Calculated properties

When Li2TiCl6 in R-3 is calculated with r²SCAN+rVV10, the theoretical E_g is 2.41 eV. We ran r²SCAN+rVV10 on RbGeSbBr6 in P312 and found that its average QTAIM charge of Rb is 0.86 e, its average QTAIM charge of Ge is 1.03 e, its average QTAIM charge of Sb is 1.45 e and its average QTAIM charge of Br is -0.56 e. We ran HSE06 on Mn5CrO8 in C2/m and found that its highest Mn on-site moment magnitude within atom-centered spheres is 4.03 Bohr magnetons and its highest Cr on-site moment magnitude within atom-centered spheres is 2.44 Bohr magnetons. When Ta4FeNi in P4/mcc is calculated with r2SCAN, the mean atoms-in-molecules (AIM) basin volume for Ta is 16.2 Å^3, the mean atoms-in-molecules (AIM) basin volume for Fe is 14.3 Å^3 and the mean atoms-in-molecules (AIM) basin volume for Ni is 14.3 Å^3. When SrCu5Au7 in Imm2 is calculated with r2SCAN, the DOS at the Fermi level (SOC included) is 0.26 per eV per atom. We ran r²SCAN+rVV10 on the 119Sn Mössbauer parameters of BaSn3Te4 in Cmmm and found that its average isomer shift relative to CaSnO3 or SnO2 is 3.66 mm/s. We ran r2SCAN on V in Pm-3n and found that its bare conduction-electron plasma energy E_p is 2.42 eV, its lowest-energy plasmon is 11.04 eV, its localised surface plasmon Q factor (−ε_1/ε_2) for 633 nm light is 0.09, its solar absorptance α_s (opaque) is 35 %, its daylight transmission at 10 nm thickness is 16 % and its mean imaginary dielectric constant ε₂ due to interband transitions at wavelengths of 800 to 2500 nm is 71. Experimentally, V (Im-3m) has a plasma energy of 5.2 eV. We ran r²SCAN shifted to the HSE06 gap on NdCoH6 in R-3m and found that its n_∞ is 2.43, its electronic part of the relative permittivity (ε_el) is 5.90, its n at 589 nm is 2.55, its Δn(λ → ∞) is 0.050, its optical anisotropy Δn (589 nm) is 0.065 and its Abbe no. is 15. We ran r²SCAN+SOC on Rb3Pb2I2Br5 in I4/mmm and found that its SOC-induced valence-band spin splitting is 0.00 meV, its valence-band spin-splitting coefficient α is 0.00 eV Å, its spin splitting of the conduction band is 0.00 meV and its k-linear conduction-band spin-splitting coefficient is 0.00 eV Å. We ran r²SCAN+rVV10 on NdHoH2Cl4 in P-6m2 and found that its effective mass of holes in the a–b plane is 3.5 m₀ and its c-axis hole effective mass is 8.2 m₀. When MnRh2Ir in P4/mmm is calculated with r2SCAN, the Mn–Ir nearest-neighbor distance is 2.68 Å and the smallest rhodium–rhodium separation d_min is 2.68 Å. We ran r2SCAN on Sc3Rh4 in R-3 and found that its shear modulus μ is 42.8 GPa, its Young's modulus is 118 GPa, its negative ratio of transverse to axial strain is 0.38, its ρ is 8.09 g/cm^3, its modulus of hydrostatic compression is 158 GPa and its universal anisotropy index (5G_V/G_R + K_V/K_R − 6) is 1.6. When MgScSe2 in P-3m1 is calculated with r2SCAN, the perceptual lightness L* is 33, the redness (a*) is 4, the b* is -20 and the chroma in the CIE L*a*b* colour space is 20. We ran r2SCAN on Rh6IrPd in P4/mmm and found that its ε″ (interband, 0.5 eV) is 264, its ε″ (interband, 0.75 eV) is 125, its ε″ (interband, 1 eV) is 76, its ε″ (interband, 1.25 eV) is 56, its ε″ (interband, 1.5 eV) is 45 and its ε″ (interband, 2 eV) is 29. We ran r2SCAN on YTaRh2Sb2 in Pmn2_1 and found that its 4d-projected electron count per Y site in the occupied bands is 2.2, its centre of gravity of the occupied Y 4d states with respect to the top of the valence band is -2.35 eV, its 5d-projected electron count per Ta site in the occupied bands is 3.8, its centre of gravity of the occupied Ta 5d states with respect to the top of the valence band is -2.61 eV, its 4d-projected electron count per Rh site in the occupied bands is 8.4 and its centre of gravity of the occupied Rh 4d states with respect to the top of the valence band is -2.93 eV. We ran r²SCAN+rVV10 on GeAsP in P2_1 and found that its stiffness matrix element C46 is 4.1 GPa. When Rb2NaBiF6 in Fm-3m is calculated with r2SCAN, the electric field gradient V_zz at Rb is 0.00 ×10²¹ V/m², the electric field gradient V_zz at Na is 0.00 ×10²¹ V/m², the electric field gradient V_zz at Bi is 0.00 ×10²¹ V/m², the electric field gradient V_zz at F is 3.71 ×10²¹ V/m² and the EFG asymmetry parameter η at the F site is 0.00. When CaY3Au4 in R-3m is calculated with r2SCAN, the mean atoms-in-molecules (AIM) basin volume for Ca is 13.5 Å^3, the mean atoms-in-molecules (AIM) basin volume for Y is 15.6 Å^3 and the mean atoms-in-molecules (AIM) basin volume for Au is 31.1 Å^3. We ran r2SCAN on Mg5Rh2 in Ibam and found that its λ at the reflectance dip is 420 nm and its reflectance at the dip minimum is 52 %. When Ac3AgSiS7 in P6_3 is calculated with r2SCAN, the distance to the convex hull is 0.0 meV atom⁻¹, the cohesive energy is 5.13 eV per atom, the ρ is 5.77 g/cm^3 and the formation energy E_f calculated with spin–orbit coupling (SOC) is -1.896 eV per atom. When KHf4CN4 in R-3m is calculated with r2SCAN, the mean atoms-in-molecules (AIM) basin volume for K is 17.3 Å^3, the mean atoms-in-molecules (AIM) basin volume for Hf is 10.9 Å^3, the mean atoms-in-molecules (AIM) basin volume for C is 13.6 Å^3 and the mean atoms-in-molecules (AIM) basin volume for N is 14.2 Å^3. We ran r²SCAN+U on Ra2La4CuPtO10 in Cmmm and found that its mean atoms-in-molecules (AIM) basin volume for Ra is 26.1 Å^3, its mean atoms-in-molecules (AIM) basin volume for La is 17.4 Å^3, its mean atoms-in-molecules (AIM) basin volume for Cu is 12.1 Å^3, its mean atoms-in-molecules (AIM) basin volume for Pt is 18.8 Å^3 and its mean atoms-in-molecules (AIM) basin volume for O is 13.2 Å^3. We ran r²SCAN+rVV10 on KLi2VS4 in Ama2 and found that its electric field gradient V_zz at K is -1.04 ×10²¹ V/m², its EFG asymmetry parameter η at the K site is 0.99, its absolute value of eQV_zz/h at the potassium nucleus is 1.51 MHz, its highest pure quadrupole resonance frequency of potassium is 0.869 MHz, its electric field gradient V_zz at V is -1.32 ×10²¹ V/m² and its EFG asymmetry parameter η at the V site is 0.80. When Cr2FeB2 in P4/mbm is calculated with r2SCAN, the heat of formation is -0.31 eV per atom. When C9H4MnN2O4 in P2_1/c is calculated with r²SCAN+rVV10, the N–H nearest-neighbor distance is 1.03 Å, the C–H nearest-neighbor distance is 1.08 Å, the C–O nearest-neighbor distance is 1.23 Å, the C–N nearest-neighbor distance is 1.32 Å, the smallest carbon–carbon separation d_min is 1.39 Å and the Mn–O nearest-neighbor distance is 2.06 Å. When La12Cu5Sn in Immm is calculated with r2SCAN, the heat of formation is -0.19 eV per atom. When Ti2NiZn3 in P6/mmm is calculated with r2SCAN, the perceptual lightness L* is 80, the redness (a*) is -1, the b* is 4 and the chroma in the CIE L*a*b* colour space is 4. When MgInSn2 in P4/mmm is calculated with r2SCAN, the mean atoms-in-molecules (AIM) basin volume for Mg is 8.5 Å^3, the mean atoms-in-molecules (AIM) basin volume for In is 26.8 Å^3 and the mean atoms-in-molecules (AIM) basin volume for Sn is 32.5 Å^3. When ZrTi2Co in P4/mmm is calculated with r2SCAN, the mean atomic volume is 16.6 Å³/atom. We ran r2SCAN on MgZr5Zn3 in P6_3/mcm and found that its DOS at E_F is 0.44 per eV per atom. When TiP4O12 in C2/c is calculated with r2SCAN, the average QTAIM charge of Ti is 2.50 e, the average QTAIM charge of P is 3.89 e and the average QTAIM charge of O is -1.50 e. We ran r2SCAN on V5W5Si6 in Amm2 and found that its d(log moment)/d(log volume) is 10.9 and its modulus of hydrostatic compression is 247 GPa.